DFT results

In-site Sn next to a vacant Zn site in InGaZnO4 (space group #10) (ordered alloy) was studied in hybrid DFT (HSE06) (remark: Sn_In–v_Zn can rearrange into a lower defect; shallow levels aren't counted), where its most negative stable charge state equals -1 e. Within DFT (r2SCAN), diffusion of interstitial Cr in β-Si3N4 (doubly positive, unpaired electrons: 4) (remark: this method missed its lab check) is found to have a diffusion barrier along [0 0 1] of 0.34 eV. Within DFT (r2SCAN), a (210)-oriented surface of oldhamite (CaS) (half a plane of CaS termination above CaS) is found to have an outward shift δz of outer Ca atoms with respect to mid-slab of -0.12 angstrom and an outward shift δz of outer S atoms with respect to mid-slab of 0.04 angstrom. Al on Si's site next to interstitial K in α-quartz SiO2 (space group P3221) was studied in hybrid DFT (HSE06) (remark: shallow levels aren't counted), where its highest stable q equals 1 e. The (11-20) surface of MgZnTe2 (space group R3m) (ending in MgZnTe2 over MgZnTe2) was studied in r2SCAN+rVV10, where its E_surf equals 0.42 J/m². Within r2SCAN+rVV10, a self-localized electron in Hg3CdS4 (space group #121) (remark: no self-trapped carrier was found) is found to have a self-trapping energy of 0.00 eV. Within r2SCAN with HSE06 band edges, interstitial Ba in BaSb2O6 (space group P-31m) (remark: further charges may be stable) is found to have an unpaired electron number in the q = +2 state of 0.00 and an unpaired electron number in the q = +1 state of 1. Within hybrid DFT (HSE06), Y-site Mn in rhombohedral YOF (space group #166) is found to have an E(-/2-) - E_VBM of 6.48 eV and an E_CBM - E(-/2-) of 0.16 eV. Within r2SCAN+rVV10, a (001)-oriented surface of Ba2Bi (space group #139) (Ba termination above Bi) is found to have an outward shift δz of outer Ba atoms with respect to mid-slab of -0.06 angstrom. A (101)-oriented surface of ZrCuSiAs-type LaZnAsO (As termination above ZnO, from the bulk band edges) was studied in hybrid DFT (HSE06), where its conduction band minimum below the vacuum level equals 3.49 eV. A vacant Cu site in Cu2ScGaO4 (space group #164) was studied in r2SCAN with HSE06 band edges, where its E(0/-) - E_VBM equals 0.07 eV and its E_CBM - E(0/-) equals 2.45 eV. A Mg-on-Hg antisite in MgHg3S4 (space group #215) was studied in hybrid DFT (HSE06) (remark: further charges may be stable), where its E(2+/0) - E_VBM equals 0.05 eV and its E_CBM - E(2+/0) equals 1.32 eV.